Compound; Functional; Remark; Migration barrier of the interstitial C (along [1-10]) [eV]; Migration barrier of the interstitial C (along [22-1]) [eV]
diffusion of carbon atoms along the Σ9 coincidence-site-lattice symmetric tilt boundary (114)[1-10] in fcc copper; RPBE; the same calculation in r2SCAN missed its lab check; 0.65; 1.23